Computed values

r2SCAN+rVV10 run on adsorbate-free Ge(001)-(2×1), reaction SiH2Cl2(g) → SiH2Cl* + Cl* (dissociative adsorption; the two halves go to facing atoms of two dimer rows) at whichever two nearby dimer atoms give the lowest path (bare Ge and bare Ge), 2.56 nm² supercell finished: d(Si-Ge) of the new bond, product = 2.38 angstrom, d(Cl-Ge) of the new bond, product = 2.22 angstrom
r2SCAN+rVV10 run on Si(001)-(2×1)-H surface, reaction Si2H6(g) + H* → SiH3* + SiH4(g) (exchange with a surface group; the molecule's Si atom gives one of its own H atoms to the leaving group, and takes the surface's) at a surface Ge atom next to Si, 2.36 nm² supercell finished: d(Si-Ge) of the new bond, product = 2.37 angstrom, d(Si-H) of the new bond, product = 1.49 angstrom